Calculated properties

formula, symmetry, theory, result
Sr3MnAsF5, P4/nmm, r²SCAN+U, density 4.58 g/cm3; energy above the convex hull of competing phases -85 meV atom⁻¹
Fe6GaB2, Immm, r2SCAN, density 7.58 g/cm3; energy above the convex hull of competing phases 77 meV atom⁻¹; E_coh per atom 4.93 eV/atom; density of states at the Fermi level 0.47 per eV per atom